First-principles data

Calculations on an ordered monolayer of the carboxylic acid C13H10O2 (R-COOH → RCOO* + ½ H2, R = biphenyl-4-yl) on bare Rh(111) (4.6 molecules per nm², 2 per cell) with rev-vdW-DF2 (remark: not checked against measurements) yield a reaction energy per molecule (from the uncoated surface and the gas, negative if favourable) of -1.51 eV, a reaction energy per area (from the uncoated surface and the gas, negative if favourable) of -6.9 eV/nm² and a work function of the uncoated surface of 5.46 eV. Calculations on a Mg–Zr defect pair (Mg$_\text{In}$–Zr$_\text{In}$) in bixbyite diindium trioxide (Ia-3, cubic) (charge +1, spin 1/2, on the In site with 6 O at a mean 2.18 Å and the In site with 6 O at a mean 2.19 Å, about C1 symmetry, nucleus: In with 6 O at 2.13 to 2.19 Å, 2.19 Å from the atom with the most spin) with HSE06 (remark: the isotropic part lacks core polarization) yield an isotropic ¹¹⁵In hyperfine coupling a of -159 MHz and an axial ¹¹⁵In hyperfine coupling b (A∥ = a + 2b) of -3.99 MHz. With HISS, we obtain for a P–O defect pair (P$_\text{Si}$–O$_\text{i}$) in β-trisilicon tetranitride (net magnetization 0 μB (q = +1), 1 μB (q = 0), metastable geometry for q = +1) (remark: it has rearranged away from the named sites; a lower electronic state was found; the pair isn't bound at some charges; one vibration describes it poorly; such values missed their lab check) a Huang Rhys factor (charge +1, from the geometry of charge 0) of 21, an effective phonon energy (charge +1, along the +1/0 configuration coordinate) of 93 meV, a Huang Rhys factor (charge 0, from the geometry of charge +1) of 100 and an effective phonon energy (charge 0, along the +1/0 configuration coordinate) of 42 meV. Calculations on a tellurium divacancy (V$_\text{Te}$–V$_\text{Te}$) in zinc blende cadmium(II) telluride (F-43m, cubic) (charge 0, atom: Te with 4 Cd at 2.81 to 2.99 Å, 4.5 Å from the defect) with PBEsol ΔSCF on r2SCAN geometries (remark: such values missed their lab check, which had only other elements) yield a core-level Te 3d binding-energy shift (relative to the perfect crystal) of -0.19 eV. With r2SCAN+rVV10, we obtain for a gain peak (mostly the bend of OH bonded to Hf and Si) in the infrared difference spectrum (after less before, reacting groups only, field normal to the surface, 20 cm-1 line width) of the step O-HfI3* + H2O → O-HfI2(OH)* + HI (earlier: HfI4 binds at O-H and loses I as HI) on α-cristobalite SiO2(101) with 4.9 single silanols per nm² (1.6 nm² cell) (remark: not checked against measurements; the product may have lower forms) an infrared intensity gained (per cell, as that of one line of the same height) of 83 km/mol. With r2SCAN ΔSCF on HSE06 geometries, we obtain for an O atom (bonded to 1 Ga at 1.84 Å, 1 Zn at 1.98 Å and 1 In at 2.04 Å; 2.6 Å from the defect's centre; 6.4 Å into the amorphous InGaZnO4 from the other interface) at an O vacancy with added F (charge +1; 6.3 Å into the amorphous InGaZnO4 from the interface) in a stack of amorphous Al2O3 on amorphous InGaZnO4 (remark: atoms' shifts narrowly missed their lab check; one small model of the interface) a core-level O 1s binding-energy shift (relative to the mean line inside the amorphous InGaZnO4 without the defect) of 0.48 eV. With r2SCAN on r2SCAN+rVV10 geometries, we obtain for an N atom (bonded to 3 F, and to W of the surface) of intact adsorbed NF3 on bare W(110) (coverage 0.88 per nm²) (remark: at best metastable, as a reacted form is lower) a Bader charge of N (ground state) of 0.70 e, a Bader charge of N (with the core hole, counting its charge) of 0.25 e and an adsorbate's gain of Bader electrons with the core hole (which overstates the charge transfer) of 1.06. Calculations on germanium(II) telluride (R3m, rhombohedral) (polar rhombohedral structure, in compression along [2-1-10], other stresses relaxed) with r2SCAN (remark: past the first instability in r2SCAN) yield a distance between the Ge-Te neighbours that the load stretches most (at 14% compressive strain) of 3.691 Å, a distance between the Ge-Te neighbours that the load stretches most (at 16% compressive strain) of 3.723 Å, a distance between the Ge-Te neighbours that the load stretches most (at 18% compressive strain) of 3.746 Å, a distance between the Ge-Te neighbours that the load stretches most (at 19% compressive strain) of 3.747 Å, a distance between the Ge-Te neighbours that the load stretches most (at 19.5% compressive strain) of 3.731 Å and a distance between the Ge-Te neighbours that the load stretches most (at 20% compressive strain) of 3.676 Å. Calculations on the gas-phase ligand exchange Ti(CH3)2Cp2 + BH3 → TiH(CH3)Cp2 + BH2CH3 with ωB97X-D3(BJ) yield a reaction entropy at 298 K and 1 bar of 40.8 J/(mol K) and a zero-point contribution to the reaction enthalpy of -0.4 kJ/mol. Calculations on a Mg substitutional on Zn (Mg$_\text{Zn}$) in zinc blende ZnTe (neutral defects at 1e20 cm⁻³) with PBEsol (partly with r2SCAN force constants) + T-matrix and Boltzmann transport (remark: the same calculation in r2SCAN missed its lab check; the change in the bonds probably reaches beyond the atoms calculated) yield a mean phonon-defect scattering rate from the mass change alone (0.5 THz) of 0.010 ns⁻¹, a mean phonon-defect scattering rate from the mass change alone (1 THz) of 0.26 ns⁻¹, a mean phonon-defect scattering rate from the mass change alone (1.5 THz) of 3.7 ns⁻¹ and a mean phonon-defect scattering rate from the mass change alone (2 THz) of 10 ns⁻¹. With LAK on r2SCAN geometries, we obtain for a Zn atom (bonded to 4 O; 3.65 Å from the defect) at an O vacancy (charge +2; the missing O was bonded to 4 Zn; nearest metals Zn at 2.2 Å, Zn at 2.6 Å, Zn at 2.8 Å, Ga at 3.1 Å and Zn at 3.3 Å) in gallium zinc oxide (amorphous, 1 Ga per 2 Zn) (remark: such values missed their lab check; a learned potential made the glass; includes a lasting rearrangement of the glass) a quadrupole coupling C_Q of ⁶⁷Zn of 25.6 MHz. Calculations on an In atom (bonded to 6 O; 2.82 Å from the defect) at interstitial H (charge -1; as a hydroxyl; nearest metals Zn at 2.5 Å, Zn at 2.6 Å, Zn at 2.6 Å, Zn at 2.6 Å and In at 2.7 Å) in amorphous In-Ga-Zn oxide (In:Ga:Zn = 1:1:2) with HSE06 on r2SCAN geometries (remark: such values missed their lab check, which had only other elements; a learned potential made the glass; it may ionize in a larger cell; metals trap two of the electrons, and in HSE06 such forms are almost never as stable as charge +1; includes a lasting rearrangement of the glass) yield a quadrupole coupling C_Q of ¹¹⁵In of -291 MHz.